Calculated properties

tetragonal MgTa$_4$Ru$_5$ (space group #123) by DFT (r2SCAN) => volume scaling exponent of the magnetic moment 4.12, bulk modulus B 210 GPa
Magnéli phase V$_9$O$_{17}$ by r²SCAN+U => volume scaling exponent of the magnetic moment 0.37, bulk modulus B 213 GPa
monoclinic Ca$_2$ScZrO$_6$ (space group #14) by DFT (r2SCAN) => volume scaling exponent of the magnetic moment 0.25, bulk modulus B 146 GPa
Ta2NbMn9 (space group P1) by DFT (r2SCAN) => volume scaling exponent of the magnetic moment 1.94, bulk modulus B 100 GPa
hexagonal LuRu$_2$ (space group #194) by DFT (r2SCAN) => volume scaling exponent of the magnetic moment 18.5, bulk modulus B 190 GPa
monoclinic Ni$_2$Rh$_2$Zn (space group #12) by DFT (r2SCAN) => volume scaling exponent of the magnetic moment 1.97, bulk modulus B 206 GPa
tetragonal V$_4$CrCo (space group #123) by DFT (r2SCAN) => volume scaling exponent of the magnetic moment 6.45, bulk modulus B 168 GPa
orthorhombic TmNiO$_3$ (space group #62) by r²SCAN+U (remark: 4f moments left out) => volume scaling exponent of the magnetic moment 1.07, bulk modulus B 196 GPa